First-principles data

crystal  space group  functional  result
orthorhombic CaAuGe  Pnma  DFT (r2SCAN)  Fermi-level DOS including spin-orbit effects 0.24 per eV per atom
tetragonal ordered Ba0.5Ca0.5Zn  P4/mmm  DFT (r2SCAN)  reflectance at a wavelength of 450 nm 47 %; reflectance at a wavelength of 550 nm 62 %; reflectance at a wavelength of 633 nm 61 %; reflectance at a wavelength of 650 nm 61 %
hexagonal Mg14AlSi  P-6m2  DFT (r2SCAN)  minimum Mg–Mg interatomic distance 3.06 angstrom; dNN(Mg–Si) 3.06 angstrom; dNN(Mg–Al) 3.11 angstrom
Cd2PdO4  Pbam  hybrid DFT (HSE06)  calculated electronic band gap 2.01 eV